Computed values

DFT-PBEsol predicts that rutile TiO2 with 1 B for Ti and 1 interstitial H in 16 formula units (lowest arrangement found, stress-free, space group P1, the ideal rutile cell's axes a ≤ b) (remark: not checked against measurements; the rutile cell can't hold a distortion that may lower it; undoped rutile TiO2 comes out much too soft; includes local shifts around the defects) has a mean polar displacement of Ti along a of 0.003 Å, a mean polar displacement of Ti along b of 0.037 Å and a mean polar displacement of Ti along c of 0.031 Å.